Q: What does r2SCAN+rVV10, for the best-conducting or the mean polarisation give for Sc2HfSe4 in Cmmm?
A: The energy of the lowest plasmon for the best-conducting or the mean polarisation is 11.07 eV.